Calculated properties

Task: estimate the r2SCAN+U result for Fr3UF7 [Cm].
Answer: energy offset ΔE to the next same-spin valence band 0.09 eV

Task: estimate the r2SCAN+rVV10 result for C4H12CoN2O6S2 [#14].
Answer: energy offset ΔE to the next same-spin valence band 0.07 eV

Task: estimate the r2SCAN+rVV10 result for C3H7FeN2O2S [#2].
Answer: energy offset ΔE to the next same-spin valence band 0.38 eV

Q: What does r2SCAN+U give for Li2MgVO4 (lithium magnesium vanadium oxide) [#10]?
A: The energy offset ΔE to the next same-spin valence band is 1.34 eV.

Task: estimate the r2SCAN+U+rVV10 result for NaTl2TiCl6 (sodium thallium titanium chloride) [#2].
Answer: energy offset ΔE to the next same-spin valence band 1.41 eV

Q: What does r2SCAN give for Tl2NpO2F4 [#12]?
A: The energy offset ΔE to the next same-spin valence band is 0.85 eV and the depth of the opposite-spin valence-band top below the VBM is 0.72 eV.

Task: estimate the r2SCAN+U+rVV10 result for CsKMoBr6 [P312].
Answer: energy offset ΔE to the next same-spin valence band 0.00 eV

Q: What does r2SCAN+rVV10 give for TlBeCrTe3 [P21/m]?
A: The energy offset ΔE to the next same-spin valence band is 0.01 eV.

Task: estimate the r2SCAN result for Sr4TiRuO8 (strontium titanium ruthenium oxide) [#65].
Answer: energy offset ΔE to the next same-spin valence band 0.58 eV

Q: What does r2SCAN+rVV10 give for RaPtCl5 (radium platinum chloride) [#15]?
A: The energy offset ΔE to the next same-spin valence band is 0.00 eV.

Q: What does r2SCAN+U give for Ca4Ti4O11 [Pm]?
A: The energy offset ΔE to the next same-spin valence band is 0.00 eV.

Q: What does r2SCAN give for KAgPu2S4 (potassium silver plutonium sulfide) [#63]?
A: The energy offset ΔE to the next same-spin valence band is 0.00 eV.

Task: estimate the r2SCAN+U result for CaMoO3 (calcium molybdenum oxide) [#2].
Answer: energy offset ΔE to the next same-spin valence band 0.00 eV

Task: estimate the r2SCAN+U result for NiTiF6 (nickel titanium fluoride) [#225].
Answer: energy offset ΔE to the next same-spin valence band 0.00 eV

Q: What does r2SCAN give for Li3CeBi2Se6 (lithium cerium bismuth selenide) [#12]?
A: The energy offset ΔE to the next same-spin valence band is 0.96 eV and the depth of the opposite-spin valence-band top below the VBM is 0.96 eV.

Q: What does r2SCAN+rVV10 give for TlPdI2Br6 [#1]?
A: The energy offset ΔE to the next same-spin valence band is 0.54 eV.

Q: What does r2SCAN+rVV10 give for VHBrCl6 [P1]?
A: The energy offset ΔE to the next same-spin valence band is 0.85 eV.

Task: estimate the r2SCAN+rVV10 result for patrónite (vanadium tetrasulfide).
Answer: energy offset ΔE to the next same-spin valence band 0.00 eV

Task: estimate the r2SCAN result for CuPdTeO6 [#15].
Answer: energy offset ΔE to the next same-spin valence band 0.00 eV

Q: What does r2SCAN give for K2SrCu(NO2)6 [Fmmm]?
A: The energy offset ΔE to the next same-spin valence band is 0.22 eV.

Task: estimate the r2SCAN+U result for Ag3UCl8 (silver uranium chloride) [#21].
Answer: energy offset ΔE to the next same-spin valence band 0.00 eV

Task: estimate the r2SCAN result for turquoise (CuAl6(PO4)4(OH)8·4H2O).
Answer: energy offset ΔE to the next same-spin valence band 0.15 eV and depth of the opposite-spin valence-band top below the VBM 0.09 eV

Q: What does r2SCAN+rVV10 give for CsHg2VCl8 (cesium mercury vanadium chloride) [#2]?
A: The energy offset ΔE to the next same-spin valence band is 0.07 eV.

Q: What does r2SCAN+U give for 12H-Na2Ba6Mn2Ru2O17?
A: The energy offset ΔE to the next same-spin valence band is 0.00 eV.